DFT results

At the SCAN0 level, orthorhombic PbMgSe<sub>2</sub> (Pmc2<sub>1</sub>, No. 26) (in the unit cell of PbCdSe<sub>2</sub>) shows a calculated min. direct gap of 3.487 eV and a median energy of optical transitions of 6.042 eV.
According to SevenNet-l3i5 (machine-learned potential), tetragonal Ag<sub>2</sub>CuTiSe<sub>4</sub> (I-4, No. 82) (remark: without LO-TO splitting) has a highest optical phonon frequency at Γ of 290 cm⁻¹.
According to rev-vdW-DF2, trigonal W<sub>3</sub>S<sub>2</sub>Se<sub>4</sub> (P3m1, No. 156) (+0.5% axial strain in the [11-20] direction) has a V/N of 20.4 Å^3/atom.
At the r2SCAN+D4+SOC level, orthorhombic C<sub>2</sub>N<sub>2</sub>S<sub>2</sub>Se (Pnma, No. 62) (pressure: 1 GPa) shows a calculated E<sub>g</sub> of 2.25 eV.
At the r2SCAN+rVV10 level, orthorhombic CoPd<sub>4</sub>In (Cmmm, No. 65) (in the unit cell of AuPd<sub>4</sub>In) shows a magnetic moment of 0.42 Bohr magnetons per atom.
According to PET-OMat-S (machine-learned potential), tetragonal Y<sub>2</sub>PdAu<sub>3</sub>Ga<sub>4</sub> (P-4m2, No. 115) (in the unit cell of Y<sub>2</sub>PdCu<sub>3</sub>Ga<sub>4</sub>) has a C<sub>44</sub> of 52.70 GPa, a Poisson's ratio (Voigt–Reuss–Hill average) of 0.406, a polycrystalline P-wave velocity of 4.384 km/s, an isotropic aggregate V<sub>S</sub> of 1.741 km/s and a θ<sub>D</sub>^el of 226.3 K.
At the LAK level, orthorhombic Ag<sub>2</sub>MgSiS<sub>4</sub> (Pmn2<sub>1</sub>, No. 31) (remark: doubtful: it includes the strain energy of another functional's geometry) shows a formation energy of -0.85 eV atom⁻¹.
At the optB88-vdW level, PdGe (F-43m) shows an average DOS within approximately ±0.2 eV of the Fermi level of 0.490 states/eV per atom, a mean carrier speed at the Fermi energy of 8.671 10⁵ m/s and a relative total energy (Pnma phase taken as zero) of 384.0 meV atom⁻¹.